Calculations on a shorted capacitor of polar (Pca21) Hf0.5Zr0.5O2 (001) between W(110) electrodes (8 cation planes thick, ordered alloy, bcc W strained to fit the film, abrupt single-domain model, polarization counted from cubic fluorite, with Ti in place of all the outermost cations at its top interface, polarized toward the top interface) with RPBE on r²SCAN+rVV10 geometries (remark: the same calculation in HSE06 missed its lab check) yield a Schottky barrier for electrons ΦBn (P away from the contact) of 1.50 eV, a Schottky barrier for electrons ΦBn (P toward the contact) of 1.76 eV, a hole barrier height for polarization directed away from the interface of 2.67 eV and a depth of the valence-band maximum below the electrode Fermi level (P toward the interface) of 2.41 eV. Calculations on a shorted MIM capacitor with a wurtzite Al₀.₆₇Sc₀.₃₃N(0001) dielectric and Pt(111) electrodes (8 cation planes thick, ordered alloy with zigzag chains of the rarer cation, fcc Pt strained to fit the film, abrupt single-domain model, with Al in place of all the outermost cations at its top interface, polarized toward the top interface) with spin-polarized r²SCAN+rVV10 on geometries relaxed without spin (remark: the same calculation in HSE06 missed its lab check) yield a Schottky barrier for electrons ΦBn (P away from the contact) of 1.74 eV, a Schottky barrier for electrons ΦBn (P toward the contact) of 1.92 eV, a hole barrier height for polarization directed away from the interface of 1.50 eV and a depth of the valence-band maximum below the electrode Fermi level (P toward the interface) of 1.32 eV. Calculations on a shorted capacitor of tetragonal (P4mm) PbTiO3 (001) between Pt(001) electrodes (21 cation planes thick, ending in PbO, fcc Pt strained to fit the film, abrupt single-domain model) with PBEsol on r²SCAN+rVV10 geometries (remark: the same calculation in HSE06 missed its lab check) yield a Schottky barrier for electrons ΦBn (P away from the contact) of 1.05 eV, a Schottky barrier for electrons ΦBn (P toward the contact) of 0.74 eV, a hole barrier height for polarization directed away from the interface of 0.64 eV and a depth of the valence-band maximum below the electrode Fermi level (P toward the interface) of 0.95 eV. With LDA on r²SCAN+rVV10 geometries, we obtain for an orthorhombic (Pca2_1) Hf₀.₅Zr₀.₅O₂(001) ferroelectric capacitor with Mo(110) electrodes at zero bias (8 cation planes thick, ordered alloy, bcc Mo strained to fit the film, abrupt single-domain model, polarization counted from cubic fluorite, with Ti in place of all the outermost cations at its top interface, polarized away from the top interface) (remark: the same calculation in HSE06 missed its lab check) a Schottky barrier for electrons ΦBn (P away from the contact) of 1.06 eV, a Schottky barrier for electrons ΦBn (P toward the contact) of 1.21 eV, a hole barrier height for polarization directed away from the interface of 2.93 eV and a depth of the valence-band maximum below the electrode Fermi level (P toward the interface) of 2.78 eV. With HSE06 band edges on the r²SCAN+rVV10 line-up, we obtain for an orthorhombic (Pca2_1) Hf₀.₅Zr₀.₅O₂(111) ferroelectric capacitor with Ru(0001) electrodes at zero bias (cation-ordered monodomain film of 6 cation layers, hcp Ru strained to the film lattice, sharp interfaces, P relative to cubic fluorite, top interface with 1/2 excess H per terminal cation, P toward the top electrode) (remark: this method missed its lab check) a Schottky barrier for electrons ΦBn (P away from the contact) of 2.26 eV, a Schottky barrier for electrons ΦBn (P toward the contact) of 2.35 eV, a hole barrier height for polarization directed away from the interface of 3.50 eV and a depth of the valence-band maximum below the electrode Fermi level (P toward the interface) of 3.41 eV. With HSE06 band edges on the r²SCAN+rVV10 line-up, we obtain for a shorted capacitor of monoclinic (P21/c) Hf0.5Zr0.5O2 (001) between Ti-ended TiN(111) electrodes (8 cation planes thick, ordered alloy, clamped to the polar phase's lattice, twofold axis a along the polar phase's long axis, rock-salt TiN strained to fit the film, abrupt single-domain model) (remark: this method missed its lab check) a mean of the top- and bottom-electrode barrier heights for electrons of 0.91 eV and a two-interface average hole barrier Φh of 4.57 eV.